Crystal  Case  Functional  Remark  Transition level above valence band of amorphous InGaZnO4 (+2/+1) [eV]
near-interface oxygen vacancy in a-SiO2/a-InGaZnO4, structural model 2  distance to interface 1 = 2.3 Å, in a-InGaZnO4, nearest neighbors 1 × Ga, 1 × In, 1 × Zn  HISS  one site in one model; one charge is only metastable; the defect moves or rebonds away from this site; not converged with the cell's size; an unsure charge correction; a lower structure may be missing; the same calculation in HSE06 missed its lab check  5.55
nitrogen on the oxygen site with added fluorine near the interface of a-Al2O3 on a-InGaZnO4  0.2 Å into the a-InGaZnO4 from interface 1  HISS  one site in one model; a metastable level in HSE06; the glass itself may hold the carrier; includes a wider rearrangement of the stack; the same calculation in HSE06 missed its lab check  2.85